Relaxed structures from a DFT study of these cases:
- O on C's site with added H near the interface of SiO2 on 4H-SiC(11-20)
- O on C's site near the interface of SiO2 on 4H-SiC(11-20)

They can include metastable forms and reference structures, such as a clean host or a free molecule. Learned potentials proposed many of the starting structures, and made any amorphous part.

A periodic cell (C79H4O58Si106, charge -2), relaxed in r2SCAN:
247
Lattice="10.6618 0 0 0 10.0772 0 0.455 0.5969 26.1351" pbc="T T T"
C 8.117 2.124 0.512
Si 2.825 0.165 0.612
C 2.841 2.087 0.577
C 4.574 7.089 0.635
C 6.438 9.533 0.628
Si 8.141 0.224 0.715
Si 4.59 5.196 0.7
C 10.072 7.232 0.727
Si 6.367 7.636 0.658
C 1.105 9.522 0.741
Si 1.038 2.645 0.771
Si 6.347 2.74 0.762
C 0.956 4.542 0.766
C 6.359 4.612 0.8
Si 9.943 5.362 0.773
Si 1.196 7.679 0.878
Si 9.044 2.743 2.134
Si 0.154 0.184 2.219
Si 5.475 0.163 2.168
C 5.485 2.052 2.245
Si 3.72 2.682 2.18
C 3.712 4.566 2.22
C 7.299 7.121 2.206
Si 3.747 7.725 2.238
Si 9.075 7.784 2.228
C 3.701 9.629 2.177
C 9.043 9.671 2.219
C 0.144 2.068 2.258
C 9.053 4.634 2.253
Si 1.939 5.175 2.281
Si 7.274 5.237 2.298
C 2.01 7.046 2.356
Si 2.833 0.182 3.74
C 2.824 2.075 3.727
C 8.163 2.103 3.707
C 1.06 9.623 3.749
C 6.39 9.631 3.714
Si 8.161 0.21 3.757
Si 1.043 2.695 3.795
Si 6.381 2.698 3.777
C 1.049 4.577 3.805
C 6.381 4.588 3.796
Si 4.609 5.214 3.772
Si 9.943 5.226 3.799
C 4.645 7.114 3.754
C 9.95 7.129 3.767
Si 1.071 7.734 3.82
Si 6.413 7.747 3.758
Si 0.172 0.185 5.309
Si 5.502 0.184 5.281
C 0.165 2.075 5.318
C 5.5 2.076 5.298
Si 3.721 2.701 5.293
Si 9.053 2.71 5.291
C 3.724 4.591 5.297
C 9.056 4.597 5.315
Si 1.95 5.218 5.337
Si 7.28 5.224 5.33
C 1.962 7.115 5.336
C 7.293 7.12 5.288
Si 3.739 7.741 5.302
Si 9.064 7.75 5.311
C 3.726 9.63 5.269
C 9.053 9.641 5.284
Si 2.843 0.19 6.828
Si 8.172 0.191 6.837
C 2.837 2.083 6.821
C 8.167 2.085 6.824
Si 6.386 2.706 6.85
C 6.394 4.594 6.846
Si 4.619 5.218 6.849
C 4.63 7.117 6.821
C 9.962 7.123 6.834
Si 6.405 7.745 6.834
C 1.066 9.633 6.836
C 6.397 9.633 6.81
Si 1.062 2.704 6.868
C 1.065 4.595 6.861
Si 9.952 5.227 6.859
Si 1.076 7.746 6.874
C 3.734 9.636 8.34
Si 0.182 0.192 8.396
Si 5.508 0.191 8.367
C 0.176 2.086 8.399
C 5.503 2.085 8.372
Si 3.724 2.707 8.39
Si 9.065 2.71 8.387
C 3.735 4.596 8.37
C 9.064 4.597 8.376
Si 1.965 5.226 8.415
Si 7.289 5.226 8.389
C 1.969 7.124 8.398
C 7.308 7.118 8.35
Si 9.082 7.748 8.383
Si 3.745 7.751 8.37
C 9.068 9.637 8.361
C 2.841 2.083 9.905
C 8.171 2.086 9.906
Si 6.393 2.705 9.928
C 1.068 4.602 9.936
C 6.4 4.601 9.917
Si 4.619 5.242 9.919
Si 9.962 5.221 9.921
C 4.647 7.131 9.878
C 9.985 7.12 9.908
Si 6.42 7.752 9.887
C 1.072 9.641 9.922
C 6.409 9.628 9.879
Si 2.848 10.282 9.896
Si 8.177 10.269 9.91
Si 1.076 2.71 9.965
Si 1.103 7.755 9.961
C 5.52 2.056 11.423
C 3.704 4.613 11.389
C 9.073 4.597 11.44
C 7.321 7.138 11.41
Si 3.794 7.781 11.426
Si 9.097 7.757 11.442
C 3.732 9.639 11.387
C 9.077 9.642 11.427
Si 5.505 10.272 11.425
C 10.819 2.097 11.511
Si 3.769 2.728 11.515
Si 9.041 2.707 11.467
Si 1.98 5.244 11.478
Si 7.298 5.243 11.46
C 2.024 7.136 11.51
Si 10.849 10.273 11.485
O 4.812 7.289 12.662
C 2.763 2.022 12.914
Si 6.393 7.804 12.898
C 6.403 9.664 12.944
C 8.114 2.065 12.981
Si 6.282 2.735 13.024
C 1.126 4.636 13.043
Si 4.6 4.553 13.016
C 6.457 4.626 12.99
Si 9.989 5.237 12.96
C 9.995 7.12 12.969
C 1.058 9.622 13.014
Si 2.851 10.222 12.99
Si 8.153 10.258 12.963
Si 1.076 2.728 13.072
Si 1.126 7.762 13.067
C 3.824 9.657 14.346
Si 9 2.724 14.429
C 7.269 7.174 14.434
C 9.055 9.561 14.446
Si 3.606 2.52 14.463
C 9.058 4.611 14.467
Si 7.302 5.319 14.461
Si 9.033 7.712 14.456
Si 5.477 10.234 14.535
Si 10.781 10.198 14.54
C 5.419 2.038 14.609
C 10.757 2.031 14.605
Si 2.041 5.341 14.609
C 3.707 4.458 14.669
C 1.999 7.215 14.652
Si 3.545 8.188 15.229
H 8.539 9.929 15.34
H 2.899 2.024 15.67
O 4.837 7.271 15.702
O 0.964 5.01 15.807
O 6.443 5.035 15.835
O 9.712 6.926 15.793
O 6.263 9.467 15.797
O 5.547 2.7 15.93
Si 10.03 5.302 15.89
Si 6.351 7.831 15.911
O 0.602 9.456 15.93
O 8.473 2.34 15.966
O 0.363 2.416 16.027
Si 5.012 4.275 15.995
Si 1.39 8.064 16.255
O 2.882 8.529 16.711
Si 9.701 2.811 16.935
O 9.606 4.433 17.217
O 4.358 4.618 17.437
O 7.009 7.474 17.381
O 0.91 7.26 17.608
O 9.698 2.091 18.363
Si 7.038 8.088 18.878
Si 4.429 4.297 18.996
O 5.589 8.806 19.037
O 8.379 9.009 19.037
Si 1.366 7.679 19.096
O 3.966 2.793 19.31
O 2.952 7.955 19.297
O 5.965 4.447 19.466
O 0.428 8.956 19.454
O 3.607 10.38 19.555
O 3.495 5.297 19.841
Si 4.159 8.902 19.775
Si 9.253 2.171 19.902
O 7.7 2.558 20.047
Si 9.627 9.279 20.049
O 1.124 6.453 20.145
O 7.18 7.085 20.146
Si 3.249 1.692 20.216
O 1.657 1.958 20.267
O 9.523 0.726 20.538
Si 6.8 3.74 20.649
O 10.124 3.207 20.786
Si 2.326 5.663 20.893
Si 0.94 2.915 21.352
O 7.697 4.87 21.357
O 9.557 8.43 21.411
O 4.425 8.594 21.352
O 1.714 4.316 21.523
Si 7.135 6.359 21.586
O 3.7 1.708 21.772
O 5.787 3.205 21.766
O 5.607 6.361 22.132
O 2.978 6.519 22.111
Si 4.346 7.347 22.373
Si 4.958 2.168 22.653
O 0.981 2.212 22.827
O 8.041 6.981 22.78
Si 8.911 8.338 22.868
O 5.861 0.894 23.005
O 7.925 9.557 23.205
Si 7.152 0.676 23.948
O 8.05 2.032 23.92
O 4.414 7.913 23.884
O 4.502 2.877 24.019
O 10.045 3.752 24.044
O 10.106 8.275 23.968
Si 0.856 3.099 24.175
O 2.216 3.999 24.339
O 7.609 4.569 24.427
Si 8.643 3.299 24.741
Si 3.64 3.663 25.117
Si 3.98 8.36 25.365
Si 10.314 8.986 25.402
O 6.466 10.51 25.415
O 4.334 5.092 25.51
Si 7.793 5.804 25.495
O 7.479 7.431 25.46
O 0.987 9.956 25.508
O 3.882 9.999 25.462
O 9.169 10.13 25.523
O 0.761 2.447 25.655
H 6.031 2.915 25.725
O 9.404 5.661 25.663
O 2.493 7.748 25.69
H 1.938 5.533 26.03

A periodic cell (C79H4O58Si106, charge -2), relaxed in r2SCAN:
247
Lattice="10.6618 0 0 0 10.0772 0 0.455 0.5969 26.1351" pbc="T T T"
C 8.109 2.12 0.513
Si 2.819 0.162 0.61
C 2.835 2.085 0.574
C 4.566 7.086 0.635
C 6.43 9.529 0.631
Si 8.132 0.219 0.717
Si 4.583 5.195 0.704
C 10.064 7.229 0.728
Si 6.359 7.632 0.662
C 1.098 9.52 0.739
Si 1.032 2.642 0.77
Si 6.339 2.736 0.766
C 0.949 4.538 0.766
C 6.351 4.608 0.804
Si 9.936 5.359 0.776
Si 1.19 7.676 0.876
Si 9.038 2.739 2.135
Si 0.146 0.18 2.219
Si 5.467 0.158 2.171
C 5.478 2.047 2.249
Si 3.714 2.678 2.181
C 3.704 4.562 2.223
C 7.29 7.118 2.209
Si 3.739 7.722 2.24
Si 9.067 7.78 2.231
C 3.693 9.626 2.173
C 9.035 9.668 2.218
C 0.137 2.065 2.256
C 9.046 4.63 2.254
Si 1.931 5.172 2.281
Si 7.267 5.235 2.303
C 2.002 7.042 2.351
Si 2.825 0.175 3.737
C 2.817 2.071 3.726
C 8.156 2.099 3.709
C 1.052 9.62 3.745
C 6.382 9.628 3.717
Si 8.153 0.204 3.758
Si 1.036 2.69 3.793
Si 6.374 2.694 3.782
C 1.042 4.572 3.804
C 6.374 4.584 3.801
Si 4.602 5.215 3.777
Si 9.935 5.224 3.8
C 4.635 7.112 3.753
C 9.94 7.125 3.767
Si 1.064 7.731 3.815
Si 6.401 7.743 3.764
Si 0.165 0.176 5.305
Si 5.491 0.178 5.289
C 0.157 2.067 5.312
C 5.494 2.074 5.307
Si 3.715 2.701 5.291
Si 9.048 2.704 5.291
C 3.72 4.59 5.305
C 9.048 4.592 5.317
Si 1.945 5.217 5.335
Si 7.271 5.223 5.334
C 1.953 7.112 5.325
C 7.279 7.117 5.295
Si 3.732 7.737 5.311
Si 9.049 7.746 5.313
C 3.717 9.627 5.262
C 9.046 9.636 5.282
Si 2.843 0.19 6.817
Si 8.165 0.179 6.836
C 2.829 2.084 6.816
C 8.164 2.078 6.827
C 4.607 7.128 6.835
C 9.946 7.118 6.83
Si 6.378 7.74 6.846
C 1.059 9.629 6.834
C 6.394 9.629 6.813
Si 1.054 2.699 6.857
Si 6.386 2.704 6.856
C 1.058 4.578 6.854
C 6.39 4.593 6.856
Si 4.613 5.242 6.858
Si 9.95 5.223 6.857
Si 1.062 7.734 6.859
C 3.744 9.665 8.313
Si 0.164 0.192 8.391
C 0.173 2.085 8.392
C 5.509 2.081 8.387
Si 3.723 2.702 8.378
Si 9.063 2.703 8.383
C 3.739 4.59 8.384
C 9.07 4.59 8.383
Si 1.958 5.216 8.396
Si 7.294 5.225 8.394
C 1.933 7.086 8.354
C 7.296 7.117 8.365
Si 9.073 7.74 8.384
Si 3.679 7.787 8.445
C 9.056 9.629 8.359
Si 5.504 10.264 8.362
C 2.839 2.082 9.89
C 8.181 2.069 9.917
Si 6.404 2.694 9.937
C 1.088 4.589 9.943
C 6.421 4.577 9.926
Si 4.647 5.222 9.931
Si 9.98 5.235 9.919
C 4.693 7.082 9.874
C 9.983 7.123 9.899
Si 6.422 7.737 9.915
Si 1.161 7.782 9.928
C 6.401 9.628 9.899
C 1.032 9.668 9.916
Si 2.841 10.205 9.884
Si 8.183 10.249 9.913
Si 1.077 2.701 9.952
Si 3.457 7.97 10.93
Si 3.729 2.696 11.434
C 9.097 4.579 11.447
C 7.329 7.107 11.442
Si 9.115 7.738 11.44
C 9.077 9.621 11.44
C 3.747 9.714 11.431
C 5.516 2.079 11.477
C 10.837 2.087 11.518
Si 9.07 2.688 11.461
C 3.778 4.609 11.482
Si 1.997 5.222 11.493
Si 7.324 5.214 11.456
C 1.948 7.084 11.518
Si 5.505 10.256 11.455
Si 10.849 10.261 11.478
C 2.8 2.05 12.907
C 8.151 2.027 12.992
Si 6.404 2.696 13.03
C 6.462 4.573 13.016
Si 4.704 5.205 13.02
Si 10.018 5.226 12.962
O 4.941 6.872 12.955
C 10.015 7.106 12.979
Si 6.417 7.705 12.959
C 1.082 9.617 13.012
C 6.387 9.591 12.963
Si 2.876 10.226 13.013
Si 8.156 10.194 12.972
Si 1.092 2.718 13.074
C 1.143 4.614 13.055
Si 1.147 7.747 13.066
Si 3.643 2.595 14.422
Si 9.045 2.696 14.443
C 3.823 9.665 14.394
C 5.433 2.062 14.539
C 9.104 4.583 14.478
Si 7.356 5.288 14.504
C 7.335 7.145 14.486
Si 9.083 7.688 14.476
C 9.08 9.538 14.458
Si 5.479 10.225 14.529
Si 10.807 10.173 14.539
C 10.793 2 14.612
C 3.812 4.538 14.565
Si 2.072 5.339 14.592
C 2.024 7.205 14.661
Si 3.566 8.18 15.259
H 8.571 9.906 15.356
H 2.931 2.202 15.65
O 1.035 4.97 15.814
O 9.793 6.897 15.796
O 4.876 7.293 15.756
O 6.298 9.487 15.79
O 5.543 2.708 15.871
O 6.495 5.016 15.877
Si 10.097 5.272 15.898
Si 6.395 7.848 15.933
O 0.621 9.436 15.934
O 8.507 2.322 15.975
O 0.398 2.385 16.034
Si 5.04 4.295 15.969
Si 1.398 8.039 16.267
O 2.888 8.502 16.736
Si 9.74 2.783 16.948
O 9.666 4.407 17.222
O 4.351 4.597 17.402
O 7.059 7.5 17.396
O 0.914 7.246 17.625
O 9.722 2.063 18.373
Si 7.047 8.104 18.898
Si 4.421 4.3 18.971
O 5.582 8.79 19.033
Si 1.357 7.682 19.114
O 8.366 9.051 19.067
O 3.938 2.806 19.297
O 2.937 7.973 19.322
O 5.959 4.438 19.441
O 0.413 8.958 19.457
O 3.634 10.391 19.553
O 3.494 5.319 19.803
Si 4.16 8.905 19.785
Si 9.265 2.175 19.91
O 7.711 2.567 20.024
Si 9.624 9.295 20.073
Si 3.247 1.695 20.214
O 1.119 6.453 20.159
O 7.195 7.092 20.154
O 1.651 1.937 20.268
O 9.533 0.741 20.57
Si 6.797 3.74 20.63
O 10.136 3.224 20.777
Si 2.338 5.662 20.881
Si 0.949 2.912 21.348
O 7.694 4.867 21.34
O 9.556 8.433 21.423
O 4.433 8.598 21.359
O 1.748 4.301 21.499
Si 7.141 6.356 21.589
O 5.79 3.197 21.744
O 3.698 1.72 21.769
O 5.612 6.359 22.128
O 2.991 6.511 22.101
Si 4.352 7.346 22.376
Si 4.959 2.175 22.649
O 0.978 2.216 22.824
O 8.047 6.97 22.783
Si 8.905 8.335 22.878
O 5.856 0.899 23.005
O 7.91 9.548 23.208
O 8.045 2.028 23.92
O 4.413 7.906 23.887
Si 7.145 0.674 23.952
O 4.503 2.894 24.009
O 10.037 3.748 24.041
O 10.1 8.273 23.973
Si 0.85 3.099 24.175
O 2.21 3.998 24.336
O 7.601 4.565 24.43
Si 8.636 3.295 24.745
Si 3.635 3.664 25.116
Si 3.974 8.357 25.366
Si 10.306 8.984 25.408
O 6.457 10.508 25.417
O 4.326 5.093 25.512
Si 7.785 5.799 25.5
O 7.471 7.426 25.462
O 0.978 9.955 25.507
O 3.874 9.995 25.457
O 9.159 10.127 25.523
O 0.755 2.445 25.653
H 6.021 2.911 25.731
O 9.397 5.654 25.665
O 2.485 7.747 25.684
H 1.93 5.531 26.03

A periodic cell (C79H4O58Si106, charge -1, net moment 1 μB), relaxed in r2SCAN:
247
Lattice="10.6618 0 0 0 10.0772 0 0.455 0.5969 26.1351" pbc="T T T"
C 8.117 2.123 0.514
Si 2.824 0.165 0.608
C 2.84 2.087 0.578
C 4.572 7.088 0.637
C 6.437 9.533 0.628
Si 8.139 0.224 0.713
Si 4.59 5.196 0.699
C 10.071 7.231 0.729
Si 6.365 7.636 0.656
C 1.104 9.522 0.74
Si 1.038 2.645 0.769
Si 6.347 2.739 0.761
C 0.955 4.542 0.768
C 6.358 4.611 0.803
Si 9.942 5.362 0.772
Si 1.195 7.679 0.876
Si 9.043 2.742 2.13
Si 0.152 0.184 2.215
Si 5.474 0.162 2.165
C 5.485 2.051 2.248
Si 3.72 2.681 2.176
C 3.71 4.565 2.224
C 7.297 7.121 2.209
Si 3.745 7.725 2.235
Si 9.074 7.784 2.225
C 3.7 9.629 2.178
C 9.041 9.671 2.22
C 0.143 2.069 2.26
C 9.052 4.634 2.255
Si 1.937 5.176 2.279
Si 7.274 5.238 2.297
C 2.009 7.046 2.357
Si 2.832 0.182 3.735
C 2.823 2.074 3.729
C 8.162 2.103 3.711
C 6.389 9.631 3.716
Si 8.159 0.21 3.753
Si 1.042 2.695 3.791
Si 6.38 2.697 3.775
C 1.048 4.577 3.808
C 6.38 4.587 3.8
Si 4.608 5.214 3.77
Si 9.941 5.227 3.797
C 4.644 7.114 3.755
C 9.948 7.129 3.769
Si 1.069 7.734 3.816
Si 6.411 7.747 3.755
C 1.059 9.624 3.75
Si 0.171 0.184 5.303
Si 5.501 0.184 5.278
C 0.163 2.075 5.319
C 5.498 2.077 5.304
Si 3.719 2.7 5.285
Si 9.052 2.71 5.287
C 3.723 4.591 5.304
C 9.054 4.597 5.319
Si 1.949 5.219 5.334
Si 7.278 5.224 5.327
C 1.96 7.116 5.337
C 7.292 7.121 5.292
Si 3.738 7.741 5.296
Si 9.063 7.75 5.308
C 3.726 9.63 5.269
C 9.052 9.641 5.287
Si 2.842 0.187 6.819
Si 8.171 0.191 6.834
C 2.835 2.082 6.82
C 8.166 2.085 6.827
Si 6.388 2.706 6.849
Si 4.618 5.224 6.849
C 4.63 7.118 6.822
C 9.96 7.124 6.838
Si 6.405 7.747 6.831
C 1.064 9.634 6.837
C 6.396 9.634 6.813
Si 1.058 2.704 6.862
C 1.063 4.593 6.864
C 6.393 4.595 6.854
Si 9.951 5.227 6.856
Si 1.074 7.746 6.869
C 3.734 9.634 8.338
Si 5.508 0.19 8.363
C 0.171 2.085 8.4
C 5.502 2.086 8.381
Si 3.723 2.708 8.372
Si 9.058 2.71 8.383
C 3.732 4.597 8.382
C 9.065 4.598 8.383
Si 1.958 5.227 8.408
Si 7.29 5.229 8.39
C 1.969 7.123 8.397
C 7.306 7.123 8.358
Si 3.744 7.746 8.362
Si 9.082 7.749 8.381
C 9.066 9.637 8.364
Si 0.179 10.267 8.39
C 2.829 2.078 9.885
C 8.168 2.087 9.914
Si 6.39 2.712 9.933
C 1.073 4.603 9.945
C 6.403 4.601 9.922
Si 4.625 5.226 9.931
Si 9.962 5.228 9.925
C 4.643 7.122 9.878
C 9.99 7.123 9.91
Si 6.42 7.753 9.891
C 1.072 9.638 9.92
C 6.404 9.641 9.889
Si 2.843 10.271 9.881
Si 8.18 10.268 9.909
Si 1.062 2.711 9.956
Si 1.107 7.751 9.955
Si 3.716 2.689 11.438
C 3.735 4.563 11.443
C 9.068 4.599 11.45
C 7.333 7.135 11.413
Si 3.793 7.802 11.402
Si 9.11 7.756 11.443
C 9.083 9.643 11.429
C 3.732 9.654 11.379
Si 5.503 10.283 11.433
C 5.498 2.092 11.464
C 10.824 2.096 11.511
Si 9.053 2.711 11.462
Si 1.99 5.234 11.494
Si 7.286 5.24 11.463
C 2.038 7.13 11.508
Si 10.855 10.269 11.482
O 4.845 7.342 12.63
C 2.785 2.036 12.902
Si 6.433 7.831 12.893
C 6.42 9.68 12.939
C 8.138 2.073 12.985
Si 6.366 2.717 13.033
C 1.125 4.632 13.047
C 6.388 4.608 13.005
Si 9.992 5.24 12.967
C 10.006 7.122 12.972
C 1.067 9.624 13.012
Si 2.855 10.224 12.981
Si 8.17 10.256 12.964
Si 1.081 2.731 13.072
Si 4.543 5.005 13.083
Si 1.141 7.757 13.072
C 3.829 9.665 14.337
Si 9.022 2.731 14.443
C 7.275 7.173 14.43
C 9.063 9.562 14.448
Si 3.592 2.485 14.485
C 9.051 4.615 14.468
Si 7.29 5.314 14.477
Si 9.043 7.71 14.462
Si 5.482 10.237 14.514
Si 10.792 10.195 14.544
C 10.773 2.028 14.609
C 5.419 2.056 14.557
Si 2.045 5.329 14.613
C 3.709 4.39 14.662
C 2.013 7.207 14.656
Si 3.551 8.194 15.228
H 8.549 9.93 15.344
H 2.887 1.969 15.672
O 4.848 7.278 15.68
O 0.96 5.005 15.802
O 6.43 5.029 15.843
O 9.712 6.926 15.796
O 6.268 9.483 15.777
O 5.561 2.677 15.893
Si 10.028 5.304 15.9
Si 6.357 7.845 15.912
O 0.613 9.451 15.927
O 8.488 2.336 15.966
O 0.374 2.415 16.028
Si 5.009 4.243 16
Si 1.403 8.062 16.267
O 2.896 8.542 16.705
Si 9.712 2.804 16.949
O 9.608 4.428 17.217
O 4.347 4.581 17.431
O 7.015 7.487 17.371
O 0.923 7.253 17.607
O 9.705 2.082 18.369
Si 7.034 8.086 18.883
Si 4.42 4.29 19.003
O 5.579 8.787 19.026
O 8.368 9.014 19.038
Si 1.359 7.675 19.107
O 3.945 2.794 19.32
O 2.941 7.963 19.293
O 0.412 8.948 19.444
O 5.961 4.438 19.456
O 3.621 10.382 19.554
O 3.491 5.31 19.825
Si 4.155 8.899 19.779
Si 9.251 2.167 19.911
O 7.699 2.556 20.037
O 1.119 6.447 20.149
O 7.183 7.075 20.14
Si 9.617 9.275 20.054
Si 3.241 1.683 20.227
O 1.647 1.935 20.273
O 9.517 0.722 20.544
Si 6.795 3.734 20.645
O 10.124 3.205 20.787
Si 2.326 5.657 20.892
Si 0.94 2.904 21.354
O 7.693 4.862 21.352
O 9.552 8.422 21.41
O 4.422 8.589 21.353
O 1.725 4.301 21.511
Si 7.134 6.352 21.585
O 3.692 1.702 21.782
O 5.778 3.198 21.757
O 5.605 6.355 22.125
O 2.977 6.51 22.11
Si 4.345 7.34 22.373
Si 4.955 2.163 22.654
O 0.977 2.208 22.831
O 8.037 6.975 22.78
Si 8.908 8.332 22.869
O 5.86 0.891 23.004
O 7.924 9.551 23.208
Si 7.151 0.673 23.947
O 8.049 2.029 23.922
O 4.415 7.905 23.885
O 4.505 2.874 24.022
O 10.044 3.753 24.046
O 10.104 8.27 23.969
Si 0.854 3.097 24.176
O 2.214 3.997 24.341
O 7.605 4.567 24.43
Si 8.641 3.298 24.738
Si 3.639 3.662 25.114
Si 3.979 8.358 25.362
Si 10.313 8.984 25.399
O 6.464 10.51 25.416
O 4.332 5.091 25.514
Si 7.791 5.803 25.494
O 7.478 7.43 25.463
O 0.987 9.954 25.509
O 3.881 9.996 25.462
O 9.169 10.128 25.525
O 0.759 2.446 25.658
H 6.027 2.911 25.73
O 9.402 5.658 25.666
O 2.493 7.745 25.692
H 1.936 5.532 26.032

A periodic cell (C79H4O58Si106, charge -1, net moment 1 μB), relaxed in r2SCAN:
247
Lattice="10.6618 0 0 0 10.0772 0 0.455 0.5969 26.1351" pbc="T T T"
C 8.114 2.12 0.513
Si 2.823 0.162 0.61
C 2.841 2.083 0.574
C 4.571 7.085 0.64
C 6.434 9.53 0.627
Si 8.137 0.221 0.713
Si 4.588 5.194 0.7
C 10.069 7.228 0.729
Si 6.363 7.633 0.657
C 1.103 9.518 0.742
Si 1.037 2.641 0.766
Si 6.345 2.736 0.761
C 0.954 4.538 0.767
C 6.356 4.608 0.802
Si 9.941 5.359 0.771
Si 1.194 7.675 0.877
Si 9.043 2.738 2.129
Si 0.15 0.179 2.216
Si 5.473 0.158 2.167
C 5.484 2.047 2.248
Si 3.719 2.676 2.175
C 3.709 4.561 2.223
C 7.295 7.118 2.209
Si 3.744 7.721 2.238
Si 9.072 7.78 2.226
C 3.699 9.625 2.181
C 9.039 9.667 2.22
C 0.142 2.064 2.258
C 9.051 4.629 2.254
Si 1.936 5.171 2.277
Si 7.272 5.234 2.296
C 2.007 7.042 2.357
Si 2.83 0.176 3.738
C 2.822 2.069 3.729
C 8.162 2.098 3.71
C 6.387 9.626 3.718
Si 8.158 0.204 3.755
Si 1.041 2.69 3.79
Si 6.38 2.692 3.775
C 1.046 4.571 3.806
C 6.379 4.582 3.799
Si 4.607 5.209 3.769
Si 9.94 5.223 3.795
C 4.641 7.108 3.759
C 9.946 7.124 3.77
Si 1.067 7.729 3.816
Si 6.409 7.742 3.757
C 1.058 9.618 3.751
Si 0.17 0.177 5.304
Si 5.5 0.177 5.281
C 0.163 2.069 5.318
C 5.498 2.071 5.304
Si 3.719 2.693 5.285
Si 9.052 2.704 5.287
C 3.722 4.584 5.302
C 9.054 4.591 5.318
Si 1.948 5.213 5.331
Si 7.277 5.219 5.325
C 1.958 7.109 5.337
C 7.289 7.115 5.295
Si 3.735 7.734 5.302
Si 9.06 7.745 5.31
C 3.725 9.623 5.274
C 9.05 9.636 5.287
Si 2.841 0.177 6.826
Si 8.172 0.183 6.836
C 2.835 2.072 6.821
C 8.167 2.079 6.827
Si 6.39 2.698 6.848
Si 4.618 5.216 6.844
C 4.626 7.11 6.83
C 9.954 7.119 6.84
Si 6.402 7.74 6.835
C 1.063 9.627 6.838
C 6.395 9.627 6.816
Si 1.058 2.697 6.86
C 1.062 4.586 6.86
C 6.393 4.587 6.852
Si 9.95 5.223 6.854
Si 1.07 7.739 6.868
C 3.736 9.623 8.348
C 0.173 2.078 8.4
C 5.505 2.075 8.38
Si 3.726 2.692 8.37
Si 9.059 2.705 8.382
C 3.732 4.583 8.375
C 9.065 4.594 8.38
Si 1.958 5.22 8.399
Si 7.29 5.223 8.387
C 1.965 7.115 8.395
C 7.295 7.118 8.365
Si 3.739 7.739 8.374
Si 9.073 7.745 8.387
C 9.064 9.633 8.366
Si 0.18 10.26 8.393
Si 5.51 10.257 8.368
C 2.842 2.061 9.893
C 8.17 2.086 9.915
Si 6.394 2.701 9.93
C 1.075 4.589 9.932
C 6.406 4.588 9.916
Si 4.631 5.216 9.914
Si 9.963 5.233 9.918
C 4.634 7.109 9.899
C 9.975 7.125 9.911
Si 1.083 7.746 9.944
Si 6.405 7.748 9.9
C 1.077 9.634 9.922
C 6.404 9.636 9.9
Si 2.859 10.236 9.906
Si 8.185 10.268 9.913
Si 1.067 2.699 9.953
Si 3.72 2.693 11.429
C 3.74 4.577 11.44
C 9.079 4.601 11.444
Si 7.3 5.233 11.449
C 7.324 7.114 11.394
Si 3.746 7.706 11.438
C 3.748 9.588 11.424
C 9.091 9.659 11.426
Si 5.501 10.27 11.449
C 5.5 2.091 11.469
C 10.832 2.098 11.511
Si 9.061 2.713 11.461
Si 1.972 5.221 11.475
C 1.983 7.115 11.482
Si 9.094 7.777 11.47
Si 10.86 10.273 11.48
O 4.554 6.898 12.719
C 2.796 2.048 12.891
C 8.15 2.092 12.989
Si 6.386 2.734 13.031
C 1.13 4.633 13.04
C 6.404 4.645 13.001
Si 4.611 5.207 12.977
Si 10.002 5.249 12.963
C 10.015 7.125 12.976
Si 6.771 7.926 12.951
C 1.076 9.633 13.011
C 6.412 9.721 12.962
Si 2.867 10.226 13.003
Si 8.187 10.245 12.977
Si 1.088 2.734 13.068
Si 1.135 7.764 13.061
Si 3.626 2.603 14.418
Si 9.041 2.74 14.445
C 3.825 9.676 14.371
C 5.42 2.092 14.542
C 9.083 4.624 14.476
Si 7.328 5.32 14.496
C 7.346 7.168 14.517
Si 9.09 7.736 14.477
C 9.089 9.592 14.475
Si 5.47 10.263 14.532
C 10.793 2.036 14.609
C 3.781 4.55 14.551
Si 2.051 5.357 14.588
C 2.011 7.223 14.645
Si 10.816 10.208 14.551
Si 3.558 8.188 15.234
H 8.597 9.965 15.38
H 2.903 2.205 15.637
O 4.871 7.283 15.673
O 1.014 4.99 15.8
O 9.809 6.939 15.797
O 6.275 9.502 15.782
O 5.507 2.732 15.874
O 6.472 5.031 15.861
Si 10.08 5.312 15.902
Si 6.37 7.865 15.93
O 0.647 9.467 15.933
O 0.393 2.419 16.028
O 8.504 2.355 15.97
Si 5.013 4.322 15.968
Si 1.401 8.056 16.269
O 2.904 8.502 16.716
Si 9.735 2.814 16.951
O 9.652 4.439 17.218
O 4.325 4.629 17.396
O 7.015 7.509 17.393
O 0.925 7.261 17.622
O 9.726 2.09 18.369
Si 7.032 8.116 18.899
Si 4.404 4.313 18.968
O 5.575 8.815 19.037
O 8.364 9.046 19.049
Si 1.356 7.694 19.119
O 3.924 2.815 19.276
O 2.937 7.984 19.313
O 5.945 4.448 19.427
O 0.407 8.968 19.449
O 3.618 10.402 19.553
O 3.48 5.325 19.807
Si 4.152 8.921 19.791
Si 9.255 2.186 19.906
O 7.701 2.58 20.002
Si 9.615 9.3 20.063
Si 3.236 1.711 20.207
O 1.112 6.466 20.16
O 7.181 7.102 20.15
O 1.641 1.954 20.263
O 9.516 0.747 20.554
Si 6.789 3.75 20.614
O 10.122 3.228 20.786
Si 2.326 5.67 20.887
Si 0.938 2.92 21.349
O 7.687 4.876 21.325
O 9.548 8.443 21.416
O 4.424 8.607 21.363
O 1.73 4.313 21.508
Si 7.135 6.362 21.584
O 5.789 3.205 21.735
O 3.692 1.738 21.76
O 5.607 6.365 22.126
O 2.984 6.519 22.105
Si 4.348 7.351 22.374
Si 4.958 2.182 22.639
O 0.977 2.216 22.823
O 8.046 6.971 22.779
Si 8.903 8.336 22.873
O 5.852 0.904 23
O 7.907 9.545 23.215
Si 7.14 0.676 23.945
O 8.046 2.026 23.92
O 4.416 7.906 23.889
O 4.51 2.896 24.007
O 10.041 3.75 24.046
O 10.101 8.272 23.97
Si 0.852 3.097 24.174
O 2.212 3.997 24.341
O 7.603 4.564 24.428
Si 8.638 3.294 24.738
Si 3.64 3.664 25.11
Si 3.978 8.355 25.365
Si 10.312 8.983 25.401
O 6.458 10.513 25.418
O 4.328 5.092 25.515
Si 7.789 5.8 25.493
O 7.474 7.427 25.462
O 0.987 9.951 25.511
O 3.88 9.994 25.465
O 9.169 10.127 25.526
O 0.758 2.442 25.654
H 6.023 2.91 25.729
O 9.4 5.657 25.665
O 2.492 7.742 25.693
H 1.935 5.53 26.031
